Simulation summary

clean amorphous InGaZnO<sub>4</sub> surface, surface In atom (bonded to 4 O, and to Cl of the adsorbate; 1.1 Å below the adsorbate-free surface's top heavy atom) beside intact adsorbed ZnCl2, coverage 0.86 per nm² by r2SCAN on r2SCAN+rVV10 geometries (remark: one small patch, and a learned potential made the glass) -> Bader charge of In (ground state) 1.83 e, Bader charge of In (with the core hole, counting its charge) 2.25 e
amorphous oxide with a metal composition of In:Ga:Zn = 5:1:6, O atom (bonded to 1 Ga and 2 Zn; to 1 In, 1 Ga and 1 Zn without the defect; 2.22 Å from the defect) at an O vacancy (charge 0; the missing O was bonded to 1 In, 1 Ga and 2 Zn; nearest metals Ga at 1.5 Å, In at 2.0 Å, Zn at 2.1 Å, Zn at 2.8 Å and Zn at 2.9 Å) by r2SCAN meta-GGA (remark: not checked against measurements; a learned potential made the glass; with the core hole its sign may differ) -> initial-state O 1s binding-energy shift (relative to its element's mean in the defect-free film) -0.55 eV, initial-state O 1s binding-energy shift (relative to the same atom without the defect) -0.39 eV
otherwise H-passivated Ge(001)-(2×1) surface, band of the Ge-Si stretch of SiH3 bonded to Ge (2 modes per cell) at the reacting site after the step Si2H6(g) → SiH3* + SiH3* (at the two atoms of one dimer (bare Ge and bare Ge)), 2.6 nm² cell by r2SCAN+rVV10 (remark: the product may have lower forms) -> harmonic wavenumber of the band's lowest mode 345 cm-1, harmonic wavenumber of the band's highest mode 350 cm-1
gas-phase reaction W(OtBu)6 + NH3 → W(NH2)(OtBu)5 + tBuOH by transition-state theory on r2SCAN-D4//PBE0-D3(BJ) (remark: not checked against measurements; the barrier from the reactants' complex may be much higher) -> log10 of the rate per molecule in s⁻¹ under 100 Pa of the co-reactant (200 °C) -19.8, log10 of the rate per molecule in s⁻¹ under 100 Pa of the co-reactant (300 °C) -16.2, log10 of the rate per molecule in s⁻¹ under 100 Pa of the co-reactant (400 °C) -13.6